compound	symmetry	system	method	remark	electron band mass [m₀]
macedonite (PbTiO3)	-	-	DFT-LDA	doubtful	0.78
Pb2BiNbO6	Pmm2	-	MS2	-	0.57
K3TaNb2O9	P4mm	-	DFT (PBE)	-	0.43
SnSi5	Imm2	-	DFT (PBEsol)	doubtful: the gap is so narrow that the bands may be inverted	0.26
WSSe	P-3m1	-	GFN1-xTB (tight binding)	-	0.69
MgTiO3	C2/c	-	optB88-vdW	doubtful	4.41
Pb3HfTi2O9	Pmm2	-	revTPSS	doubtful	1.22
ordered MgSe0.25Te0.75	P3m1	-	RPBE	-	0.20
ordered CdS0.5Se0.25Te0.25	P3m1	-	SCAN	doubtful: the gap is so narrow that the bands may be inverted	0.09
ordered MgS0.5Se0.5	R-3m	-	PBEsol+D3(BJ)	-	0.30
CdSnO2	P4mm	in the unit cell of MgSnO2	rev-vdW-DF2	doubtful	0.21
GeTiO3	Pm-3m	-	DFT (PBEsol)	-	0.27
W3MoSSe7	P3m1	+2% biaxial strain in the (0001) plane	DFT-LDA	-	0.44
Mg2GeO4	P-3m1	ε_[11-20] = +1.6%, uniaxial	r2SCAN meta-GGA	-	0.39
Ga3P2As	Imm2	ε_[001] = +2.4%, uniaxial	r2SCAN meta-GGA	doubtful	0.10
SnSSe	-	ultrathin sheet, uniaxial Δa/a0 = +2.4%, with a the shortest lattice vector	GLLB-SC	-	0.37
Cs2TiBr3I3	R3m	-	r2SCAN meta-GGA	doubtful	2.18
RbOH	Cmcm	-1% equibiaxial strain in (001)	DFT (PBE)	-	0.47
ordered Sn0.5Ge2.5N4	F-43m	ε_[001] = +0.8%, uniaxial	GLLB-SC	-	0.16
Ag2HBr	P4/nmm	-	PBE+D3	-	0.42
Pb2ZrSnO6	Pmm2	-	PBE+U	-	0.46
GeHf2O6	C222	-	r2SCAN meta-GGA	-	0.63
Na2Nb2O3Se3	R3	-	DFT (PBE)	-	0.98
ScHO2	Cmc21	at 2 gigapascals	DFT-LDA	doubtful	1.52